First-principles data

Formula & System & Functional & Remark & Result \\
\hline
SiO$_2$(101) surface (α-cristobalite) bearing 4.9 OH/nm² as single silanols & reaction O-ZrCl3* + H2O + H2O → O-ZrCl2(OH)* + HCl + H2O (co-reactant's ligand exchange; following O-H* + ZrCl4 → O-ZrCl3* + HCl; the grafted Zr is bonded to one O and one OH of the surface), 1.63 nm² surface cell & transition-state theory on ωB97M-V//r2SCAN+rVV10 with a CCSD(T) cluster correction & r2SCAN+rVV10 missed its lab check on barriers; the products lie above the transition state & log10 of the rate coefficient in s⁻¹ for crossing the barrier out of the adsorbed state at 100 °C -4.1; log10 of the rate coefficient in s⁻¹ for crossing the barrier out of the adsorbed state at 200 °C -0.3; log10 of the rate coefficient in s⁻¹ for crossing the barrier out of the adsorbed state at 300 °C 2.2; log10 of the rate coefficient in s⁻¹ for crossing the barrier out of the adsorbed state at 400 °C 4.0 \\
OH-terminated amorphous InGaZnO$_4$ (6.9 OH/nm²) & reaction O-Ti(OiPr)3* + H2O → O-Ti(OH)(OiPr)2* + iPrOH (co-reactant's ligand exchange; following O-H* + Ti(OiPr)4 → O-Ti(OiPr)3* + iPrOH; the grafted Ti is bonded to one O and one OH of the surface), 1.16 nm² surface cell & transition-state theory on RPBE//r2SCAN+rVV10 & r2SCAN+rVV10 missed its lab check on barriers; one patch of a glass that a learned potential made; the products lie above the transition state & log10 of the rate coefficient in s⁻¹ for crossing the barrier out of the adsorbed state at 400 °C 7.7 \\
Ru(0001) whose terrace holds 4.0 Cl atoms per nm² & etch step *RuCl + *Cl → RuCl2(g) (the Ru is an adatom, and takes Cl from the terrace), 1.01 nm² surface cell & transition-state theory on r2SCAN+rVV10 & not checked against measurements; a higher saddle may lie on the way; the products lie above the transition state & log10 k for crossing the barrier at 25 °C (k in s⁻¹) 3.8; log10 k for crossing the barrier at 250 °C (k in s⁻¹) 7.5; log10 k for crossing the barrier at 600 °C (k in s⁻¹) 9.5 \\
H-covered Si(001)-2×1 & reaction GeCl2(g) + H* → GeHCl2* (insertion in a surface bond) at a surface Ge atom next to Ge, 2.36 nm² cell & transition-state theory on r2SCAN+rVV10 & not checked against measurements & common logarithm of the rate coefficient in s⁻¹ for reaction from the adsorbed state at T = 800 °C 7.3; common logarithm of the rate coefficient in s⁻¹ for reaction from the adsorbed state at T = 1000 °C 8.1 \\
(100)-oriented HfF$_4$ surface & ligand transfer F* + AlCl(CH3)2 → CH3* + AlFCl(CH3), which hands CH3 to a top Hf atom (originally bonded to 6 F), 1.52 nm² surface cell & transition-state theory on ωB97M-V//r2SCAN+rVV10 & r2SCAN+rVV10 missed its lab check on barriers; a higher saddle may lie on the way; a lower path may exist; the barrier may be largely the molecule's release from another site; the products lie above the transition state & log10 of the unimolecular rate constant in s⁻¹ at 150 °C, adsorbed state to transition state -2.6; log10 of the unimolecular rate constant in s⁻¹ at 250 °C, adsorbed state to transition state 0.2; log10 of the unimolecular rate constant in s⁻¹ at 350 °C, adsorbed state to transition state 2.1 \\
(2×1)-reconstructed Si(001) slab with the remaining surface sites capped by Cl atoms & reaction AsH2C(CH3)3(g) → AsHC(CH3)3* + H* (dissociative adsorption) at the two atoms of one dimer (bare Si and bare Si), 2.36 nm² supercell & transition-state theory on r2SCAN+rVV10 & this method missed its lab check on barriers & common logarithm of the rate coefficient in s⁻¹ for reaction from the adsorbed state at T = 400 °C 8.4; common logarithm of the rate coefficient in s⁻¹ for reaction from the adsorbed state at T = 600 °C 9.5; common logarithm of the rate coefficient in s⁻¹ for reaction from the adsorbed state at T = 800 °C 10.2; common logarithm of the rate coefficient in s⁻¹ for reaction from the adsorbed state at T = 1000 °C 10.6 \\
bare silicon (001) wafer surface, 2×1 reconstructed & reaction In (second layer) + Si (top layer) → In (top layer) + Si (second layer) (direct exchange between the top two layers; the two bonded atoms swap places directly, with no adatom or vacancy to help), 2.36 nm² surface cell & transition-state theory on RPBE//r2SCAN+rVV10 & not checked against measurements; the surface rearranged as it relaxed & log10 k (k in s⁻¹) at 400 °C 8.1; log10 k (k in s⁻¹) at 600 °C 9.3; log10 k (k in s⁻¹) at 800 °C 10.1; log10 k (k in s⁻¹) at 1000 °C 10.6 \\
β-ZrF$_4$ (100) surface & ligand transfer F* + Hacac → acac* + HF, which hands acac to a top Zr atom (originally bonded to 6 F), 1.54 nm² surface cell & transition-state theory on HSE06-D3(BJ)//r2SCAN+rVV10 & r2SCAN+rVV10 missed its lab check on barriers; the products lie above the transition state & log10 of the unimolecular rate constant in s⁻¹ at 150 °C, adsorbed state to transition state 6.1; log10 of the unimolecular rate constant in s⁻¹ at 250 °C, adsorbed state to transition state 7.4; log10 of the unimolecular rate constant in s⁻¹ at 350 °C, adsorbed state to transition state 8.3 \\
H-terminated Si(001)-(2×1) with one P atom in the nearest equivalent surface site not bonded to the reaction site & reaction H* + H* → H2(g) (recombinative desorption) at the two atoms of one dimer (Si-H and Si-H), no H on P, 2.36 nm² surface cell & transition-state theory on HSE06-D3(BJ)//r2SCAN+rVV10 & r2SCAN+rVV10 missed its lab check on barriers & log10 k (k in s⁻¹) at 400 °C -5.9; log10 k (k in s⁻¹) at 600 °C -1.4; log10 k (k in s⁻¹) at 800 °C 1.4; log10 k (k in s⁻¹) at 1000 °C 3.3 \\
bare anatase TiO$_2$ (101) slab & etch step *OH + *OH → *O + H2O(g) (H2O forming from OH and a neighbouring OH; once the site has reacted with 2 HCl), 1.16 nm² surface cell & transition-state theory on rev-vdW-DF2//r2SCAN+rVV10 & not checked against measurements; the initial surface may have a lower form; the products lie above the transition state & log10 k for crossing the barrier at 25 °C (k in s⁻¹) 1.3; log10 k for crossing the barrier at 250 °C (k in s⁻¹) 6.0; log10 k for crossing the barrier at 600 °C (k in s⁻¹) 8.5 \\
otherwise H-covered 4H-SiC(0001) with bilayer steps & reaction NH2* → NH* + H* (decomposition of an adsorbed fragment; the group's H moves to a surface C atom that is two bonds from its site) at two neighbouring atoms of a step's edge (C-NH2 and bare C), 2.62 nm² cell & transition-state theory on r2SCAN+rVV10 & this method missed its lab check on barriers; the reference surface relaxed to a lower form & log10 k (k in s⁻¹) at 1100 °C 9.0; log10 k (k in s⁻¹) at 1350 °C 9.6; log10 k (k in s⁻¹) at 1600 °C 10.1 \\
strained Ge(001)-2x1:H (−3.0% in-plane, negative for compression) & reaction H* + H* → H2(g) (recombinative desorption) with one atom from each of two neighbouring top atoms that aren't dimerised (GeH-H and GeH-H), 2.41 nm² surface cell & transition-state theory on rev-vdW-DF2//r2SCAN+rVV10 & r2SCAN+rVV10 missed its lab check on barriers; a lower path may exist & log10 k (k in s⁻¹) at 300 °C -0.7; log10 k (k in s⁻¹) at 400 °C 1.7; log10 k (k in s⁻¹) at 500 °C 3.6 \\
clean molybdenum (110) surface & reaction AlMe* → Al* + Me* (further dissociation; following AlMe3 → AlMe2* + Me* and then AlMe2* → AlMe* + Me*; the grafted Al is bonded to four Mo of the surface), 1.12 nm² surface cell & transition-state theory on RPBE//r2SCAN+rVV10 & not checked against measurements & log10 k (k in s⁻¹) at 100 °C -2.4; log10 k (k in s⁻¹) at 200 °C 0.6; log10 k (k in s⁻¹) at 300 °C 2.5; log10 k (k in s⁻¹) at 400 °C 3.9 \\
β-Si$_3$N$_4$(0001) bearing 6.0 NH$_2$ groups and 6.0 NH groups per nm² & reaction N-H* + HfCp(NMe2)3 → N-Hf(C5H5)(NMe2)2* + HNMe2 (first ligand exchange), 1.50 nm² surface cell & transition-state theory on rev-vdW-DF2//r2SCAN+rVV10 & r2SCAN+rVV10 missed its lab check on barriers & log10 of the rate coefficient in s⁻¹ for crossing the barrier out of the adsorbed state at 100 °C -3.1; log10 of the rate coefficient in s⁻¹ for crossing the barrier out of the adsorbed state at 200 °C 0.2; log10 of the rate coefficient in s⁻¹ for crossing the barrier out of the adsorbed state at 300 °C 2.4; log10 of the rate coefficient in s⁻¹ for crossing the barrier out of the adsorbed state at 400 °C 3.9 \\
AlN(10-10) fully covered by NH$_2$ on the top Al sites and H on the top N sites, one per site & reaction N-H* + HfCl4 → N-HfCl3* + HCl (first ligand exchange), 0.93 nm² surface cell & transition-state theory on HSE06-D3(BJ)//r2SCAN+rVV10 & r2SCAN+rVV10 missed its lab check on barriers; other bonds change too; the products lie above the transition state & log10 of the rate coefficient in s⁻¹ for crossing the barrier out of the adsorbed state at 100 °C 2.4; log10 of the rate coefficient in s⁻¹ for crossing the barrier out of the adsorbed state at 200 °C 4.5; log10 of the rate coefficient in s⁻¹ for crossing the barrier out of the adsorbed state at 300 °C 5.9; log10 of the rate coefficient in s⁻¹ for crossing the barrier out of the adsorbed state at 400 °C 6.8 \\
otherwise adsorbate-free Ge(001)-(2×1) & reaction H* + H* → H2(g) (recombinative desorption) at neighbouring atoms of two dimers in one row (Ge-H and Sn-H), 2.56 nm² surface cell & transition-state theory on rev-vdW-DF2//r2SCAN+rVV10 & r2SCAN+rVV10 missed its lab check on barriers & log10 k (k in s⁻¹) at 300 °C 4.9; log10 k (k in s⁻¹) at 400 °C 6.1; log10 k (k in s⁻¹) at 500 °C 7.0 \\
bare germanium (001) wafer surface, 2×1 reconstructed & reaction BH3(g) → BH2* + H* (dissociative adsorption; BH2 goes to the Ge atom and H to the Ga atom) at the two atoms of one dimer (bare Ge and bare Ga), 2.56 nm² surface cell & transition-state theory on rev-vdW-DF2//r2SCAN+rVV10 & r2SCAN+rVV10 missed its lab check on barriers & log10 of the rate coefficient in s⁻¹ for crossing the barrier out of the adsorbed state at 300 °C 7.6; log10 of the rate coefficient in s⁻¹ for crossing the barrier out of the adsorbed state at 400 °C 8.4; log10 of the rate coefficient in s⁻¹ for crossing the barrier out of the adsorbed state at 500 °C 9.1 \\
clean Si(001)-2×1 & reaction Si2H6(g) → Si2H5* + H* (dissociative adsorption; Si2H5 goes to the Si atom and H to the As atom) at the two atoms of one dimer (bare Si and bare As), 2.36 nm² cell & transition-state theory on HSE06-D3(BJ)//r2SCAN+rVV10 & r2SCAN+rVV10 missed its lab check on barriers; a lower path may exist; its electronic state is in doubt & log10 of the rate coefficient in s⁻¹ for crossing the barrier out of the adsorbed state at 800 °C 7.2; log10 of the rate coefficient in s⁻¹ for crossing the barrier out of the adsorbed state at 1000 °C 8.0 \\
W(110) whose terrace holds 0.9 Br atoms per nm² & etch step *W + *Br → WBr(g) (the W is an adatom, and takes Br from the terrace), 1.13 nm² surface cell & transition-state theory on r2SCAN+rVV10 & not checked against measurements; a higher saddle may lie on the way; the products lie above the transition state & log10 k for crossing the barrier at 25 °C (k in s⁻¹) 4.6; log10 k for crossing the barrier at 250 °C (k in s⁻¹) 8.1; log10 k for crossing the barrier at 600 °C (k in s⁻¹) 9.9 \\
surface-fluorinated β-Ga$_2$O$_3$(010), 11.6 F nm⁻² & ligand transfer F* + AlCl(CH3)2 → Cl* + AlF(CH3)2, which hands Cl to a top Ga atom (originally bonded to 3 F and 2 O; already with 1 Cl in place of as many F), 1.37 nm² surface cell & transition-state theory on ωB97M-V//r2SCAN+rVV10 & r2SCAN+rVV10 missed its lab check on barriers; a higher saddle may lie on the way; the products lie above the transition state; the surface is metastable, as it has a lower form & log10 of the unimolecular rate constant in s⁻¹ at 150 °C, adsorbed state to transition state 7.8; log10 of the unimolecular rate constant in s⁻¹ at 250 °C, adsorbed state to transition state 8.7; log10 of the unimolecular rate constant in s⁻¹ at 350 °C, adsorbed state to transition state 9.3 \\
clean AlAs(110) & reaction AsH2C(CH3)3(g) → AsHC(CH3)3* + H* (dissociative adsorption; AsHC(CH3)3 goes to the Al atom and H to the As atom) at two bonded surface atoms (bare Al and bare As), 1.36 nm² cell & transition-state theory on HSE06-D3(BJ)//r2SCAN+rVV10 & r2SCAN+rVV10 missed its lab check on barriers & log10 of the rate coefficient in s⁻¹ for crossing the barrier out of the adsorbed state at 400 °C 3.9; log10 of the rate coefficient in s⁻¹ for crossing the barrier out of the adsorbed state at 550 °C 5.5; log10 of the rate coefficient in s⁻¹ for crossing the barrier out of the adsorbed state at 700 °C 6.7 \\
hydroxylated α-Al2O3(0001), with 15.3 bridging OH per nm² & reaction O-AlMe(OiPr)* + O3 → O-Al(OiPr)(OOOMe)* (oxidant's insertion; following O-H* + AlMe2(OiPr) → O-AlMe(OiPr)* + CH4; the grafted Al is bonded to one O and one OH of the surface), 1.37 nm² cell & transition-state theory on HSE06-D3(BJ)//r2SCAN+rVV10 & not checked against measurements; a barrierless path may exist; a higher saddle may lie on the way; a lower path may exist; one determinant describes ozone poorly; the saddle covers only a later part of the step; the saddle may be that of another motion & decadic logarithm of the kinetic constant in 1/s from the starting configuration of the reaction path at 100 °C 10.0; decadic logarithm of the kinetic constant in 1/s from the starting configuration of the reaction path at 200 °C 10.5; decadic logarithm of the kinetic constant in 1/s from the starting configuration of the reaction path at 300 °C 10.8; decadic logarithm of the kinetic constant in 1/s from the starting configuration of the reaction path at 400 °C 11.0 \\
glassy AlOF & ligand transfer F* + AlCl(CH3)2 → Cl* + AlF(CH3)2, which hands Cl to a top Al atom (originally bonded to 4 F and 2 O), 1.39 nm² surface cell & transition-state theory on r2SCAN+rVV10 & this method missed its lab check on barriers; a higher saddle may lie on the way; a lower path may exist; one site of one small amorphous model; the barrier may be largely the molecule's release from another site; the products lie above the transition state; the starting site has a lower form & log10 of the unimolecular rate constant in s⁻¹ at 150 °C, adsorbed state to transition state -8.4; log10 of the unimolecular rate constant in s⁻¹ at 250 °C, adsorbed state to transition state -4.4; log10 of the unimolecular rate constant in s⁻¹ at 350 °C, adsorbed state to transition state -1.8 \\
hydroxylated monoclinic HfO2(-111), with 2.3 terminal OH and 2.3 bridging OH per nm² & reaction O-Hf(NMe2)3* → O-Hf(NMe2)(NMeCH2)* + HNMe2 (hydrogen transfer between ligands; following O-H* + Hf(NMe2)4 → O-Hf(NMe2)3* + HNMe2; the grafted Hf is bonded to two O of the surface), 1.31 nm² cell & transition-state theory on ωB97M-V//r2SCAN+rVV10 & not checked against measurements; the products lie above the transition state & log10 k (k in s⁻¹) at 100 °C -10.0; log10 k (k in s⁻¹) at 200 °C -5.2; log10 k (k in s⁻¹) at 300 °C -2.1; log10 k (k in s⁻¹) at 400 °C 0.1 \\